First-principles data

Cu$_{2}$ZrTe$_{3}$ in C2/m, monoclinic, pressurized to 2 GPa; r2SCAN+rVV10+SOC; average DOS within approximately ±0.4 eV of the Fermi level 0.109 states/eV per atom
SnGeSi4 in P3m1, +1.6% uniaxial strain along [0001], other dimensions held; DFT-LDA; average DOS within approximately ±0.4 eV of the Fermi level 0.091 states/eV per atom; elastic strain energy 2.939 meV per atom; σ (uniaxial, tension positive) 2.644 GPa
Sn$_{5}$GeSi$_{3}$C$_{3}$ in Cm, monoclinic, (010) plane strained biaxially by -1%; DFT (PBEsol); average DOS within approximately ±0.4 eV of the Fermi level 0.129 states/eV per atom; elastic strain energy 2.340 meV per atom; mean biaxial stress (tension positive) -1.883 GPa
TaCo2Ru in P4/mmm; DFT (PBEsol); average DOS within approximately ±0.4 eV of the Fermi level 1.061 states/eV per atom; ω$_{max}$(Γ) of the simulation cell 270.7 1/cm; E$_{mix}$ (ref. TaCo$_{3}$ and TaRu$_{3}$, both Pm-3m) 10.41 meV per atom
MoZr3Nb2N6 in P-6m2; DFT (PBEsol); average DOS within approximately ±0.4 eV of the Fermi level 0.437 states/eV per atom; Hill shear modulus 159.9 GPa; Young's modulus (Voigt–Reuss–Hill average) 407.6 GPa; elastic tensor component C$_{11}$ 526.5 GPa; elastic tensor component C$_{12}$ 189.2 GPa; elastic tensor component C$_{13}$ 177.4 GPa
ZrVAs in Fmmm, orthorhombic; hybrid DFT (HSE06); average DOS within approximately ±0.4 eV of the Fermi level 0.393 states/eV per atom; ω$_{max}$(Γ) of the simulation cell 319.3 1/cm
V3Cr in Fm-3m; LDA (VWN); average DOS within approximately ±0.4 eV of the Fermi level 1.398 states/eV per atom
InGaSb$_{2}$ in P4/nmm, tetragonal; DFT (PBEsol); average DOS within approximately ±0.4 eV of the Fermi level 0.386 states/eV per atom
CrHfAs$_{2}$ in P-3m1, trigonal, +2% biaxial (0001) strain at constant perpendicular cell length; DFT (PBEsol); average DOS within approximately ±0.4 eV of the Fermi level 0.493 states/eV per atom; ω$_{max}$(Γ) of the simulation cell 247.3 1/cm; largest on-site spin moment 2.666 Bohr magnetons; elastic strain energy 10.91 meV per atom; mean biaxial stress (tension positive) 4.734 GPa
Nb$_{8}$TaW$_{3}$ in C2/m, monoclinic; DFT (PBEsol); average DOS within approximately ±0.4 eV of the Fermi level 1.057 states/eV per atom; Hill shear modulus 46.00 GPa; Young's modulus (Voigt–Reuss–Hill average) 128.7 GPa; ω$_{max}$(Γ) of the simulation cell 233.4 1/cm; E$_{mix}$ (ref. Nb$_{2}$W and Nb$_{2}$Ta, both I4/mmm) 4.220 meV per atom; ν$_{H}$ 0.399
Ta2NbSn3Se6 in P-62m; DFT (r2SCAN) (remark: doubtful: the k-mesh, or the interpolation on it, may be too coarse); average DOS within approximately ±0.4 eV of the Fermi level 0.401 states/eV per atom; E$_{mix}$ (ref. TaSnSe$_{2}$ and NbSnSe$_{2}$, both P-6m2) -1.335 meV per atom
Pd$_{8}$SiGe$_{3}$ in I4mm, tetragonal; r2SCAN+SOC; average DOS within approximately ±0.4 eV of the Fermi level 0.194 states/eV per atom; E$_{mix}$ (ref. Pd$_{2}$Si and Pd$_{2}$Ge, both P4/nmm) 1.948 meV per atom
ScPdSi in Pnma, orthorhombic; MS1; average DOS within approximately ±0.4 eV of the Fermi level 0.580 states/eV per atom
Fe$_{2}$CoSi in C2/m, monoclinic; DFT-LDA; average DOS within approximately ±0.4 eV of the Fermi level 1.157 states/eV per atom; spin polarization near the Fermi level -41.17 %; largest on-site spin moment 2.040 Bohr magnetons
Ta$_{4}$Au in I4/m, tetragonal; DFT (PBEsol); average DOS within approximately ±0.4 eV of the Fermi level 0.863 states/eV per atom
Zr$_{3}$NiN in Cmcm, orthorhombic; DFT-LDA; average DOS within approximately ±0.4 eV of the Fermi level 0.625 states/eV per atom